First-principles data

Compound & System & Theory & Result \\
\hline
gaseous Cu(Me-amd)2⁻ & rearranged, anion of: bis(N,N'-dimethylacetamidinato)copper & ωB97M-V//ωB97X-D3(BJ) & ground-state spin multiplicity (2S + 1) 1 \\
gaseous Cr(C2Me2)(CO)4⁻ & anion of: (2-butyne)tetracarbonylchromium & ωB97M-V//ωB97X-D3(BJ) & ground-state spin multiplicity (2S + 1) 2 \\
gaseous Cr(CO)4(PF3)⁻ & anion of: tetracarbonyl(trifluorophosphine)chromium & ωB97M-V//ωB97X-D3(BJ) & ground-state spin multiplicity (2S + 1) 2 \\
gaseous PtF5I & - & ωB97M-V//ωB97X-D3(BJ) & spin multiplicity of the ground state 3 \\
gaseous Mo(acac)3⁺ & cation of: tris(acetylacetonato)molybdenum & ωB97M-V//ωB97X-D3(BJ) & ground-state spin multiplicity (2S + 1) 3 \\